1. CsLuO2 in P6_3/mmc, #194: r2SCAN+rVV10 mean atomic volume 17.4 Å³/atom
2. Ba2AgUO6 in I4/m: r2SCAN crystallographic density D_x 7.45 g cm⁻³, cohesive energy 5.65 eV atom⁻¹
3. CsNaBa2I4 in P2_1/c, #14: r2SCAN+rVV10 mass of iodine liberated in step 1 relative to initial sample mass 40.6 %
4. K2PdBi2 in Cmcm, no spin: PBE crystallographic density D_x 5.22 g cm⁻³, cohesive energy 2.42 eV atom⁻¹, DOS at E_F 0.46 per eV per atom